Q: What does HISS give for a (110) slab of cubic FeRhPdZn in #216 (t_film = 8.4 Å) (remark: doubtful: it includes the strain energy of another functional's geometry)?
A: The γ_surf is 1.47 J m⁻².

Task: estimate the TM result for substitutional Au on the Rh site in cubic V6RhGa in #200 (on 1 of 4 sublattice sites) (remark: doubtful: it includes the strain energy of another functional's geometry).
Answer: ΔE_sub 1.12 eV

Task: estimate the HISS+SOC result for a (10-10) slab of hexagonal ThNiAl in #189 (t_film = 18.0 Å) (remark: doubtful: it includes the strain energy of another functional's geometry).
Answer: γ_surf 1.65 J m⁻²

Q: What does PBEsol give for substitutional Co on the Zr site in hexagonal Zr3O in #182 (on 1 of 18 sublattice sites)?
A: The density of states within about 0.4 eV of the Fermi energy is 0.742 states/eV per atom, the spin polarisation near the Fermi level is -2.00 %, the total spin magnetic moment of the cell is 0.623 μ_B and the largest local spin magnetic moment μ_spin is 0.693 μ_B.

Task: estimate the r²SCAN result for a (010) slab of monoclinic ordered In0.6Ga0.4Te in #12 (t_film = 8.5 Å).
Answer: E_vac − EF 4.66 eV

Task: estimate the r2SCAN+D3(BJ) result for triclinic ordered PtS0.75Se0.75Te0.5 in #1.
Answer: lattice constant a 3.737 Å, b 6.467 Å and c-axis lattice parameter 11.04 Å

Q: What does rVV10 give for substitutional Mg on the Pt site (next to 3 Pt and 3 Te) in monoclinic Pt2Te3 in #12 (on 1 of 12 sublattice sites)?
A: The density of states within about 0.4 eV of the Fermi energy is 0.411 states/eV per atom.

Q: What does r²SCAN give for Ti3Ir2CoGa2Al in Amm2?
A: The density of states within about 0.4 eV of the Fermi energy is 0.458 states/eV per atom, the spin polarisation near the Fermi level is 10.60 % and the largest local spin magnetic moment μ_spin is 0.656 μ_B.

Q: What does PBEsol give for substitutional Al on the Ni site in hexagonal HfNiP in #187 (on 1 of 12 sublattice sites)?
A: The ΔE_sub is 2.01 eV.

Q: What does r2SCAN+SOC give for orthorhombic In5N2As3 in #44?
A: The density of states within about 0.4 eV of the Fermi energy is 0.039 states/eV per atom.

Task: estimate the r²SCAN result for the (001) surface of Au8Sn in I4/mmm (6.1 Å film).
Answer: density of states within about 0.2 eV of the Fermi energy 0.266 states/eV per atom

Task: estimate the HSE06 result for tetragonal LaPd4AlIn in #119 (remark: doubtful: it includes the strain energy of another functional's geometry).
Answer: formation enthalpy -0.94 eV/atom

Q: What does PBEsol give for substitutional Ni on the Pd site in cubic PdCu7 in #225 (on 1 of 4 sublattice sites)?
A: The density of states within about 0.4 eV of the Fermi energy is 0.302 states/eV per atom.

Task: estimate the HSE12 result for substitutional Ta on the Ti site in tetragonal TiMoCu in #129 (on 1 of 8 sublattice sites).
Answer: density of states within about 0.4 eV of the Fermi energy 0.342 states/eV per atom

Q: What does LDA give for Bi substituting for Ta in TaPt2Se6 in P-3m1 (1 in 4)?
A: The density of states within about 0.4 eV of the Fermi energy is 0.255 states/eV per atom.

Q: What does r²SCAN give for a (100) slab of double perovskite strontium copper tungstate (t_film = 10.7 Å)?
A: The largest local spin magnetic moment μ_spin is 0.637 μ_B.